- Pt3TeSe5 (R3): r2SCAN+rVV10 (remark: doubtful: it includes the strain energy of another functional's geometry) energy of formation -0.44 eV/atom
- Ge₂LaNi₂Zr (#164): OFR2 (remark: doubtful: it includes the strain energy of another functional's geometry) energy of formation -0.81 eV/atom
- Cu₄Hf₃Si₂ (#189): DFT-r2SCAN energy of formation -0.53 eV/atom
- AuCu₆Sn (#187): MS2 (remark: doubtful: it includes the strain energy of another functional's geometry) energy of formation -0.04 eV/atom
- HfSe₅ (#63): r2SCAN+D3(BJ)-ATM+SOC energy of formation -0.75 eV/atom
- InNi₂Sn₃ (#224): DFT (LDA) energy of formation -0.13 eV/atom
- Cd4Hg2SeSTe4 (C222): PET-OMat-S (machine-learned potential) energy of formation -0.40 eV/atom
- GePd₂Sc₂ (#15): DFT-r2SCAN energy of formation -0.93 eV/atom
- AgMg₅Sn₄ (#123): r2SCAN-L (remark: doubtful: it includes the strain energy of another functional's geometry) energy of formation -0.05 eV/atom
- CaRu₄Sn₆ (#121): rMS-RPBEl (remark: doubtful: it includes the strain energy of another functional's geometry) energy of formation -0.28 eV/atom
- BiVO4 (C2): MS2 (remark: doubtful: it includes the strain energy of another functional's geometry) energy of formation -1.97 eV/atom
- Ge₂Pt₅ (#15): DFT-HSE06 (remark: doubtful: it includes the strain energy of another functional's geometry) energy of formation -0.47 eV/atom